Simulation summary

With r2SCAN+rVV10, we obtain for α-(UO2)2(C2O4)(OH)2·2H2O a per-atom electron population of the occupied U(6d) states of 1.7, a U 6d-band center vs. VBM (occupied states) of -3.35 eV, a per-atom electron population of the occupied U(5f) states of 2.6, a U 5f-band center vs. VBM (occupied states) of -1.75 eV, a per-atom electron population of the occupied H(1s) states of 0.3 and a H 1s-band center vs. VBM (occupied states) of -6.56 eV.
Calculations on Sr2RhPt3Zn4 in #115 with r2SCAN yield an optical reflectivity R at 450 nm of 52 %, an optical reflectivity R at 550 nm of 58 %, an optical reflectivity R at 633 nm of 62 % and an optical reflectivity R at 650 nm of 62 %.
With r2SCAN+rVV10, we obtain for BaH2At in #69 a NN H–H separation of 0.75 angstrom, a nearest-neighbour Ba–H distance of 2.68 angstrom and a nearest-neighbour H–At distance of 3.58 angstrom.
With r2SCAN+rVV10 shifted to the HSE06 gap, we obtain for SrLaAgSe3 in #62 a n (E ∥ a, λ = 589 nm) of 2.74, an index of refraction for b-polarized light (589 nm) of 2.81 and a refractive index for 589 nm light polarised parallel to the c-axis of 2.77.
With r2SCAN+rVV10, we obtain for Mg3CdTe4 in P-4m2 a bulk modulus B_0 of 40 GPa.
With r2SCAN+rVV10 shifted to the HSE06 gap, we obtain for C18H13BrSe in #2 a direct absorption onset at α = 1 μm⁻¹ of 3.29 eV, a calculated absorption onset relative to the band gap of 0.01 eV, a direct absorption onset at α = 10 μm⁻¹ of 3.29 eV, an α_direct at λ = 589 nm of 0.00 per μm and a maximum theoretical PV efficiency for a 0.5-micrometer-thick absorber (direct absorption only) of 2.3 %.
Calculations on Rb2MnO4 in Pnma with r2SCAN+U yield an atomic volume of 18 A^3/atom.
With r2SCAN, we obtain for CaYB12 in #225 a real permittivity ε′ at 633 nm of 4.4 and an imaginary relative permittivity (2nk) at 633 nm of 1.0.
Calculations on Sc5Ni4Au in #123 with r2SCAN yield a N(E_F) of 0.73 per eV per atom.
Calculations on LiZnBO3 in #2 with r2SCAN yield a bulk modulus B_0 of 95 GPa.
With r2SCAN with spin–orbit coupling, we obtain for Sr2PbV2O8 in #160 a band gap E_g including spin-orbit coupling (r2SCAN) of 3.61 eV.
Calculations on Ag2ZnSiS4 in Pc with r2SCAN yield a bulk modulus divided by modulus of rigidity of 3.28, a longitudinal wave velocity of 4.65 km s⁻¹, a shear sound velocity of 2.17 km s⁻¹, a Debye velocity of 2.44 km s⁻¹, a Θ_D of 264 K and a κ_ph,min of 0.66 W/(m·K).
Calculations on CaMg14CoO16 in #47 with HSE06 yield a largest absolute integrated magnetization in any Co atomic sphere of 2.57 Bohr magnetons.
With r2SCAN+rVV10, we obtain for CrS6F2 in #12 an electron effective mass along [010] of 1.2 mₑ, a conduction-band effective mass at 20° from the a axis of 1.9 mₑ and an electron mass 20° off the ab-plane normal of 3.3 mₑ.
With r2SCAN+rVV10, we obtain for antimony(V) fluoride (SbF5) in #87 a per-atom electron population of the occupied Sb(5s) states of 0.6, a Sb 5s-band center vs. VBM (occupied states) of -7.06 eV, a per-atom electron population of the occupied Sb(5p) states of 0.8, a Sb 5p-band center vs. VBM (occupied states) of -3.78 eV, a per-atom electron population of the occupied F(2p) states of 5.6 and a F 2p-band center vs. VBM (occupied states) of -1.67 eV.
With r2SCAN, we obtain for Ca2Pt2Ga in #71 a ΔH_f of -1.0 eV/atom.
Calculations on Sc2TaFe in P4mm with r2SCAN yield a net magnetic moment μ of 0.4 μB/atom.
Calculations on Pt5InSb in #123 with r2SCAN yield a plasma energy ħω_p of 2.89 eV, an rms electron group velocity at E_F of 5.60 ×10⁵ m/s, a resistivity–mean free path product (ρλ) of 35.5 ×10⁻¹⁶ Ω m², an ω_p,min of 2.69 eV, a max. plasma freq. of 3.25 eV and a product of resistivity and electron mean free path along the most favourable axis of 32.3 ×10⁻¹⁶ Ω m².
Calculations on KCdZnBr5 in #15 with HSE06 yield a calculated energy gap of 3.9 eV.
With r2SCAN, we obtain for MgV2Ir3Sb3 in #9 a mean Bader basin volume V_Bader of Mg of 5.7 Å3, a mean Bader basin volume V_Bader of V of 11.0 Å3, a mean Bader basin volume V_Bader of Ir of 24.8 Å3 and a mean Bader basin volume V_Bader of Sb of 22.7 Å3.
With r2SCAN, we obtain for diindium trioxide (In2O3) in #194 a nearest-neighbour In–O distance of 2.03 angstrom.
With r2SCAN, we obtain for NbRu5Si4 in #123 an atomic volume of 13 A^3/atom.
With r2SCAN, we obtain for Ca3YIn4 in P4/mmm a L* value of 83, a redness (a*) of -3, a b* (CIELAB color) of 1 and a C*_ab of 3.
With r2SCAN, we obtain for the 99Ru nuclear gamma resonance (NGR) spectrum of NiRuAs in #216 a Ru isomer shift relative to Ru metal of -0.57 mm/s and a Ru quadrupole coupling constant of 0.00 mm/s.